Computed values

[DFT (LDA)] magnesium silicon nitride (#160): frequency of the lowest Γ-point optical mode (negative values denote imaginary frequencies) = 194.7 cm^-1
[DFT (LDA)] La5Pb3Cl (P63/mcm): calculated energy band gap = 0.00 eV
[BLYP] TiRuNbN₃ (#156): DOS within ~0.2 eV of EF = 0.353 states/eV per atom
[revPBE] ruthenium diboride (#59), -0.8% [100] uniaxial strain: DOS within ~0.2 eV of EF = 0.202 states/eV per atom
[PET-OMat-S (machine-learned potential)] NbSiC₂ (#156): ΔEf = 0.09 eV per atom
[DFT-PBE] indium(II) selenide (#225), in the InTe lattice: DOS within ~0.2 eV of EF = 0.652 states/eV per atom, mean magnitude of the group velocity on the Fermi surface = 6.501 10⁵ m/s, stiffness matrix element C11 = 3.70 GPa, stiffness matrix element C12 = 25.02 GPa, stiffness matrix element C44 = 16.46 GPa
[DFT-HSE06] Ba₂LaVO₆ (#12): calculated energy band gap = 2.92 eV
[DFT-PBEsol] Na₂MnNiO₄ (#119), -1.6% equibiaxial strain in (100): c-axis length = 8.385 angstrom, ρ_calc = 4.847 g/cm^3, nearest-neighbor distance averaged over all atoms = 1.917 angstrom, min. Ni–1NN distance = 1.852 angstrom, longest center-to-vertex distance in the Ni coordination polyhedron = 1.864 angstrom, (100) out-of-plane strain = 1.035 %
[rVV10] NbSn2S6 (P-3m1), at 2 GPa (remark: without LO-TO splitting): highest Γ-point phonon frequency = 358 cm^-1
[DFT-r2SCAN] Al₄P₂AsSb (#8): GH = 43.96 GPa, Hill Young's modulus EH = 110.4 GPa, VRH Poisson's ratio = 0.256, empirically predicted hardness HV = 6.638 GPa, longitudinal sound velocity vl (polycrystalline) = 6.385 km s⁻¹
[DFT-PBEsol] Rb4PdPtC4 (C2/m): calculated minimum direct energy gap = 1.306 eV
[DFT-r2SCAN] Ti₄PtNi₃Si₄ (#6), +1.2% equibiaxial strain in (001): elastic strain energy = 4.058 meV/atom, mean in-plane normal stress in the tension-positive convention = 3.986 GPa
[DFT-PBEsol] In₃ScN₄ (#156): incompressibility = 139 GPa
[DFT-r2SCAN] SbTaAs₂Cl₂ (#187): calculated energy band gap = 0.00 eV
[DFT-PBEsol] MoTi₃NbN₅ (#107), in the HfTi₃NbN₅ lattice: calculated energy band gap = 0.00 eV
[DFT-PBEsol] Cd5S3Se2 (R3m), at 4 GPa: volume change = -5.858 %